First-principles data

1. sapphire (alumina), As_i center, charge +3: DFT-HSE06 on-site IFC of As (softest axis) 38.2 eV/Å², on-site IFC of As (intermediate axis) 40.8 eV/Å², maximum principal value of the onsite force-constant tensor Φ_ii of the arsenic atom 40.8 eV/Å²